Computed values

We ran r2SCAN-D4//ωB97X-D3(BJ) on dissociative electron attachment to gas-phase AsBr producing As⁻ and Br (remark: not checked against measurements) and found that its 0 K thermochemical threshold energy is 1.96 eV.
When the gas-phase dissociative electron attachment e⁻ + FeCp(OH) → Fe(OH) + Cp⁻ is calculated with r2SCAN-D4//ωB97X-D3(BJ) (remark: not checked against measurements; a ground state's spin is unsure), the 0 K thermochemical threshold energy is 1.91 eV.
When the gas-phase dissociative electron attachment e⁻ + MoOCl(OEt) → MoO(OEt)⁻ + Cl is calculated with r2SCAN-D4//ωB97X-D3(BJ) (remark: not checked against measurements), the 0 K thermochemical threshold energy is 3.63 eV.
When the gas-phase dissociative ionization e⁻ + BMe2(NMe2) → BMe2⁺ + NMe2 + 2 e⁻ is calculated with ωB97M-V//ωB97X-D3(BJ) (remark: not checked against measurements), the 0 K thermochemical threshold energy is 11.18 eV.
When the gas-phase dissociative ionization e⁻ + HfCpCl → HfCl + Cp⁺ + 2 e⁻ is calculated with B2GP-PLYP-D3(BJ)//ωB97X-D3(BJ) (remark: not checked against measurements; a ground state's spin is unsure; spin-contaminated), the 0 K thermochemical threshold energy is 12.94 eV.
We ran ωB97M-V//ωB97X-D3(BJ) on dissociative ionization of gas-phase NHCl by electron impact to give NH⁺ + Cl + 2e⁻ (remark: not checked against measurements; a ground state's spin is unsure) and found that its 0 K thermochemical threshold energy is 16.13 eV.
When dissociative electron capture by gaseous SiI₃ to give SiI₂ + I⁻ is calculated with r2SCAN-D4//ωB97X-D3(BJ) (remark: not checked against measurements), the 0 K thermochemical threshold energy is -1.20 eV.
We ran B2GP-PLYP-D3(BJ)//ωB97X-D3(BJ) on the gas-phase dissociative electron attachment e⁻ + ZnCl(NEt2) → ZnCl⁻ + NEt2 (remark: not checked against measurements) and found that its 0 K thermochemical threshold energy is 0.90 eV.
We ran CCSD(T)//ωB97X-D3(BJ) on ScBr⁻ formation by electron attachment to gas-phase ScOBr with loss of a neutral oxygen atom (remark: not checked against measurements; some of this molecule's thresholds have a large triples correction) and found that its 0 K thermochemical threshold energy is 5.94 eV.
When the gas-phase dissociative electron attachment e⁻ + AsMe2(NHMe) → AsMe(NHMe) + CH3⁻ is calculated with r2SCAN-D4//ωB97X-D3(BJ) (remark: not checked against measurements), the 0 K thermochemical threshold energy is 2.48 eV.
We ran ωB97M-V//ωB97X-D3(BJ) on the gas-phase dissociative ionization e⁻ + GaHMeCl → GaHMe⁺ + Cl + 2 e⁻ (remark: not checked against measurements) and found that its 0 K thermochemical threshold energy is 11.03 eV.
We ran PBE0-D3(BJ)//ωB97X-D3(BJ) on the gas-phase dissociative ionization e⁻ + APTES → CH3CH2OSi(CH2CH2)(OCH2CH3)2 + CH2NH2⁺ + 2 e⁻ (parent molecule: (3-aminopropyl)triethoxysilane) (remark: not checked against measurements) and found that its 0 K thermochemical threshold energy is 9.62 eV.